Calculations on the (11-20) surface of InAlS3 in R3c (9.4 Å film) with GGA-PBEsol yield an average distance from each atom to its closest neighbor of 2.344 Å, a slab thickness between the outermost nuclei of 9.285 Å and a shortest interatomic distance d_min of 2.259 Å.
Calculations on the (010) surface of SnSiO4 in Cmmm (16.3 Å film) with HSE06@PBE yield a CBM depth below vacuum of 5.4 eV.
Calculations on the (110) surface of MgCuSn in F-43m (6.5 Å film) with PET-OMAD-S (machine-learned potential) yield a surface energy per unit area of 0.9 J/m2.
Calculations on Bi substituting for Sn (site 2 of 3) in Sn3GeO8 in Pmmm (1 in 6) with GGA-PBE yield a theoretical widest band gap in the vicinity of the Fermi level of 0.584 eV and a theoretical HOMO-LUMO energy gap ΔEHL of 0.000 eV.
With GGA-PBE, we obtain for a (1 1 0) slab of tetragonal Na2HgO2 in I4/mmm (film thickness 7.4 Å) an ionization potential (IP) of 4.8 eV.
Calculations on a thin (100)-oriented layer of Pt2GeSi (~10 Å thick ({110} of the parent tetragonal lattice)) with r2SCAN+rVV10 yield a theoretical energy gap of 0.0 eV.
With DFT-LDA, we obtain for a free-standing 2D crystal of Sn2SiGeSe2S6 (remark: doubtful: it includes the strain energy of another functional's geometry) an enthalpy of formation of -0.4 eV per atom.
With GGA-PBE, we obtain for a (10-10) slab of hexagonal ScHfSi in P63/mmc (film thickness 12.1 Å) (remark: doubtful: it includes the strain energy of another functional's geometry) a surface energy per unit area of 1.6 J/m2.
With GGA-PBEsol, we obtain for orthorhombic Ca6SiGeO2 in Imm2 a Ca3GeO–Ca3SiO mixing energy (Imma endmembers as reference) of 0.104 meV per atom.
With SevenNet-0 (machine-learned potential), we obtain for orthorhombic CoCu2S4 in Imma a polycrystalline shear wave velocity of 2.300 km s⁻¹ and a Debye temperature from elastic constants of 306.8 K.
With vdW-DF, we obtain for a (11-20) slab of trigonal MgZn3O4 in P3m1 (film thickness 6.5 Å) a CBM depth below vacuum of 3.6 eV.
With MS2, we obtain for a free-standing 2D crystal of Ge4H (outermost H replaced by Cl) an ionization potential (IP) of 6.1 eV.
With r²SCAN, we obtain for monoclinic ZnCdSSe in Pm (remark: doubtful: it includes the strain energy of another functional's geometry) a Zn2SSe–Cd2SSe mixing energy (R3m endmembers as reference) of 16.84 meV per atom.
With HSE, we obtain for the (11-20) surface of Li2ClBr in P3m1 (16.0 Å film) a theoretical energy gap of 6.5 eV.
Calculations on a neutral vacant zinc site (site 1 of 4) in rhombohedral Mg3Zn4O7 in R3m (42 atoms per supercell) with GGA-PBEsol yield a mean outward relaxation of the nearest neighbours around the defect of 0.257 Å and a max. displacement of host atoms of 0.263 Å.
With optB86b-vdW, we obtain for a thin (311)-oriented layer of aluminum (Al) (ca. 11 Å thick, outermost aluminum exchanged for silver) a work function Φ of 4.4 eV.
With MS2, we obtain for a free-standing 2D crystal of monoclinic Ga4TeSeS2 in Cm (number of layers: 1) (remark: doubtful) an electron effective mass m* of 0.24 m0.
With GGA-PBEsol, we obtain for a (0 0 1) slab of orthorhombic Sr2AuC in Cmcm (film thickness 7.5 Å) a density of electronic states g(E) within roughly 0.2 eV on either side of the Fermi level of 1.273 states/eV per atom.
With r²SCAN, we obtain for a (0 1 0) slab of monoclinic Cu2PdSn in P21/m (film thickness 6.6 Å) a surface energy per unit area of 1.1 J/m2.
Calculations on a (0 1 0) slab of orthorhombic Pb3HgSeTe3 in Amm2 (film thickness 6.1 Å) with rSCAN yield a CBM depth below vacuum of 4.0 eV.
With GGA-PBE, we obtain for a (0 1 0) slab of orthorhombic titanium monosilicide (TiSi) in Cmmm (film thickness 4.1 Å) a work function Φ of 3.7 eV.
Calculations on an arsenic atom occupying a selenium lattice site in hexagonal zinc selenide (1-in-18 doping, with +2% equibiaxial strain parallel to (0001)) with DFT-LDA (remark: doubtful: it includes the strain energy of another functional's geometry) yield a substitutional energy of 2.1 eV.
With PBE+D3(BJ), we obtain for Pt3Se4S2 in R3 a density of electronic states g(E) within roughly 0.4 eV on either side of the Fermi level of 0.217 states/eV per atom.
Calculations on InBPAs in P3m1 with GGA-PBEsol yield a theoretical energy gap of 0.0 eV.
Calculations on a (11-20) slab of hexagonal titanium aluminide (TiAl) in P-6m2 (film thickness 5.7 Å) with GGA-PBE yield a density of electronic states g(E) within roughly 0.2 eV on either side of the Fermi level of 0.654 states/eV per atom.
With GGA-PBEsol, we obtain for a (1 0 0) slab of tetragonal CeCu2SiGe in I4mm (film thickness 4.1 Å) (remark: doubtful) a density of electronic states g(E) within roughly 0.2 eV on either side of the Fermi level of 1.638 states/eV per atom and a maximum site-projected spin moment of 0.782 μ_B.
Calculations on monoclinic MnVInB2 in C2/m with GGA-PBE (remark: doubtful) yield a Mn2InB2–V2InB2 mixing energy (Cmmm endmembers as reference) of 15.62 meV per atom.
Calculations on a neutral silicon-on-nickel antisite in MnP-type nickel monosilicide in Pnma (32 atoms per supercell) with GGA-PBE yield a density of electronic states g(E) within roughly 0.4 eV on either side of the Fermi level of 0.349 states/eV per atom.
Calculations on a (0 1 0) slab of monoclinic InGa3AsPSb2 in Cm (film thickness 10.5 Å) with GGA-PBEsol yield a theoretical lowest direct bandgap of 0.768 eV.
Calculations on a (1 1 0) slab of zinc-blende indium phosphide (film thickness 10.4 Å) with CHGNet 0.3.0 (machine-learned potential) yield a surface energy per unit area of 0.2 J/m2. In the lab, it shows a surface energy of 0.86 J/m² (single crystal, (110) face, indentation bend fracture).
With LAK, we obtain for hexagonal TiSiC2 in P63mc a theoretical widest band gap in the vicinity of the Fermi level of 1.644 eV and a theoretical HOMO-LUMO energy gap ΔEHL of 1.644 eV.
With PBE+D3, we obtain for La2SO6 in C2/c (remark: doubtful: it includes the strain energy of another functional's geometry) an enthalpy of formation of -2.8 eV per atom.